{"compound": "short-circuited WN(0001)/HfO2(111)/WN(0001) capacitor with a polar Pca2_1 film and W-terminated electrodes", "system": "6 cation layers, mismatch taken up by straining the NiAs-type WN, abrupt interfaces, no domain walls, P = 0 taken at cubic fluorite", "method": "TASK on r2SCAN+rVV10 geometries", "remark": "not checked against measurements; the electrode is strained by up to 5.0%", "out-of-plane electric field in the film (negative when opposite to the polarization) [MV/cm]": 5.2}
{"compound": "a shorted capacitor of polar (Pca21) Hf0.5Zr0.5O2 (111) between Ru(0001) electrodes", "system": "6 cation planes thick, ordered alloy, hcp Ru strained to fit the film, abrupt single-domain model, polarization counted from cubic fluorite, with W in place of all the outermost cations and 1 O added for each outermost cation at its top interface, polarized toward the top interface", "method": "LDA on r2SCAN+rVV10 geometries", "remark": "not checked against measurements; the film became distorted at an interface", "out-of-plane electric field in the film (negative when opposite to the polarization) [MV/cm]": -2.0}
{"compound": "Ag(001)/P4mm-KNbO3(001)/Ag(001) junction in short circuit", "system": "16-cation-layer film, bottom/top termination NbO2/KO, fcc-Ag strained to the film lattice, abrupt monodomain model, upward polarization obtained by spontaneous switching of the downward state", "method": "RPBE on r2SCAN+rVV10 geometries", "remark": "not checked against measurements; sensitive to the k-mesh; carriers spilled into the film in r2SCAN+rVV10, so barriers and fields reflect a pinned band edge, not the interface", "out-of-plane electric field in the film (negative when opposite to the polarization) [MV/cm]": 3.6}
{"compound": "MFM capacitor at 0 V (ferroelectric: Pca21 ZrO2 (111), both electrodes: V-terminated VN (111))", "system": "monodomain film of 6 cation layers, rocksalt VN electrodes strained to the film lattice, sharp interfaces, P relative to cubic fluorite", "method": "LDA on r2SCAN+rVV10 geometries", "remark": "not checked against measurements; the electrode is strained by up to 6.5%; an electrode reconstructed; the film became distorted at an interface", "out-of-plane electric field in the film (negative when opposite to the polarization) [MV/cm]": 1.7}
{"compound": "a shorted capacitor of tetragonal (P4mm) BaTiO3 (001) between RuO2-ended SrRuO3(001) electrodes", "system": "17 cation planes thick, ending in BaO, at -2% biaxial strain, cubic perovskite SrRuO3 strained to fit the film, abrupt single-domain model", "method": "TASK on r2SCAN+rVV10 geometries", "remark": "not checked against measurements; sensitive to spin; carriers spilled into the film in r2SCAN+rVV10, so barriers and fields reflect a pinned band edge, not the interface", "out-of-plane electric field in the film (negative when opposite to the polarization) [MV/cm]": -4.4}
{"compound": "shorted FeCAP made of (001)-oriented Pca21 Hf0.5Zr0.5O2 and W(110) electrodes", "system": "single-domain ordered alloy 8 cation planes thick, atomically sharp interfaces, body-centered cubic tungsten strained to the film, top contact with yttrium replacing every outermost cation and 1/2 oxygen removed per replaced cation, polarization measured from cubic fluorite and directed away from that contact", "method": "r2SCAN+rVV10", "remark": "not checked against measurements", "out-of-plane electric field in the film (negative when opposite to the polarization) [MV/cm]": -3.7}
{"compound": "a shorted capacitor of polar (Pca21) Hf0.5Zr0.5O2 (001) between Cu(001) electrodes", "system": "8 cation planes thick, ordered alloy, fcc Cu strained to fit the film, abrupt single-domain model, polarization counted from cubic fluorite", "method": "LDA on r2SCAN+rVV10 geometries", "remark": "not checked against measurements", "out-of-plane electric field in the film (negative when opposite to the polarization) [MV/cm]": 0.2}
{"compound": "a shorted capacitor of polar (Pca21) Hf0.5Zr0.5O2 (001) on Ti-ended TiN(111) and under W(110)", "system": "8 cation planes thick, ordered alloy, rock-salt TiN and bcc W strained to fit the film, abrupt single-domain model, polarization counted from cubic fluorite, polarized toward the top interface", "method": "TASK on r2SCAN+rVV10 geometries", "remark": "not checked against measurements", "out-of-plane electric field in the film (negative when opposite to the polarization) [MV/cm]": 4.9}
{"compound": "a shorted capacitor of wurtzite AlN (0001) between N-ended NbN(111) electrodes", "system": "8 cation planes thick, rock-salt NbN strained to fit the film, abrupt single-domain model", "method": "PBEsol in Quantum ESPRESSO on r2SCAN+rVV10 geometries", "remark": "not checked against measurements; an electrode reconstructed", "out-of-plane electric field in the film (negative when opposite to the polarization) [MV/cm]": -4.8}
{"compound": "Ir(001)/P4mm-BaTiO3(001)/Ir(001) junction in short circuit", "system": "17 cation planes thick, ending in TiO2, fcc Ir strained to fit the film, abrupt single-domain model", "method": "TASK on r2SCAN+rVV10 geometries", "remark": "not checked against measurements; carriers spilled into the film in r2SCAN+rVV10, so barriers and fields reflect a pinned band edge, not the interface", "out-of-plane electric field in the film (negative when opposite to the polarization) [MV/cm]": -2.5}
{"compound": "Pt(001)/P4mm-PbTiO3(001)/Pt(001) junction in short circuit", "system": "13 cation planes thick, ending in TiO2, fcc Pt strained to fit the film, abrupt single-domain model", "method": "RPBE on r2SCAN+rVV10 geometries", "remark": "not checked against measurements; a band edge is near the Fermi level in r2SCAN+rVV10, so carriers may spill into the film", "out-of-plane electric field in the film (negative when opposite to the polarization) [MV/cm]": -2.1}
{"compound": "shorted MIM structure with ruthenium-terminated RuAl(001) plates and a (001)-oriented P4mm PbTiO3 insulator", "system": "ferroelectric thickness 17 cation layers, TiO2 terminal planes, CsCl-structure RuAl contacts strained to match the film, ideally abrupt interfaces, one domain", "method": "RPBE on r2SCAN+rVV10 geometries", "remark": "not checked against measurements; the electrode is strained by up to 8.0%; carriers spilled into the film in r2SCAN+rVV10, so barriers and fields reflect a pinned band edge, not the interface", "out-of-plane electric field in the film (negative when opposite to the polarization) [MV/cm]": -2.5}
{"compound": "a shorted capacitor of wurtzite Ga0.67Sc0.33N (0001) between Al(111) electrodes", "system": "8 cation planes thick, ordered alloy with zigzag chains of the rarer cation, fcc Al strained to fit the film, single domain", "method": "r2SCAN+rVV10", "remark": "not checked against measurements; an electrode reconstructed; an interface reacted", "out-of-plane electric field in the film (negative when opposite to the polarization) [MV/cm]": 1.5}
{"compound": "Cu(001)/P4mm-PbTiO3(001)/Cu(001) junction in short circuit", "system": "17 cation planes thick, ending in PbO, fcc Cu strained to fit the film, abrupt single-domain model", "method": "RPBE on r2SCAN+rVV10 geometries", "remark": "not checked against measurements; the electrode is strained by up to 8.7%; a band edge is near the Fermi level in r2SCAN+rVV10, so carriers may spill into the film", "out-of-plane electric field in the film (negative when opposite to the polarization) [MV/cm]": -3.2}
{"compound": "short-circuited TaN(111)/Ga0.67Sc0.33N(0001)/TaN(111) capacitor with a wurtzite film and Ta-terminated electrodes", "system": "8 cation planes across the film, ordered cation sublattice with zigzag chains of the minority species, film's in-plane lattice imposed on NaCl-type TaN, no domain walls", "method": "LDA on r2SCAN+rVV10 geometries", "remark": "not checked against measurements; the electrode is strained by up to 6.5%; an interface reacted", "out-of-plane electric field in the film (negative when opposite to the polarization) [MV/cm]": -3.8}
{"compound": "MFM capacitor at 0 V (ferroelectric: Pca21 Hf0.5Zr0.5O2 (001), both electrodes: Ir (001))", "system": "tFE = 8 cation layers, ordered alloy, Ir (FCC) strained to match the FE, single domain, abrupt metal/FE interfaces, P = 0 for cubic fluorite", "method": "r2SCAN+rVV10", "remark": "not checked against measurements; the electrode is strained by up to 7.4%; an electrode reconstructed", "out-of-plane electric field in the film (negative when opposite to the polarization) [MV/cm]": 2.7}